DFT results

Task: estimate the HSEsol result for Cs24PdTh12Se35 [Cm].
Answer: volume 36.9 Å³/atom

Task: estimate the PBEsol result for La$_3$Co$_4$Si$_2$B$_2$Br [Amm2].
Answer: volume 17.1 Å³/atom